formula	symmetry	theory	theoretical least direct gap [eV]
As2 Cu1 I1 Sb2	P-1	DFT-HSE06	0.46
K2 O3 Rb2	C2/m	DFT-HSE06	3.35
Fe2P2O7 (ferrous pyrophosphate)	P-1	r2SCAN+U	3.54
B2 Be1 C2	Imm2	DFT-HSE06	1.61
Al2Ti3S6Br6	P-31m	DFT-HSE06	1.35
In1 K2 Te4 Tl1	I-42m	DFT-HSE06	1.36
Pb1 Se2 Sn1	Pmn21	DFT-HSE06	1.34
Ca1 F6 Fe1	P42/mcm	r2SCAN+U	1.00
Br1 Sb1 Te1	P3m1	DFT-HSE06	1.15
LiCrSe2	P-3m1	DFT-HSE06	2.06
RbMo2F7	I4/mmm	r2SCAN+U	3.58
Li2SrCaF6	P21/m	DFT-HSE06	10.10
C2 Hg1 O6 Sr1	R-3	DFT-HSE06	4.51
Cr2F5 (chromium(II,III) fluoride)	Fmmm	r2SCAN+U	2.92
NaMn2AlO6	Cmcm	DFT-HSE06	4.32
FeOF (iron oxyfluoride)	Pna21	DFT-HSE06	3.65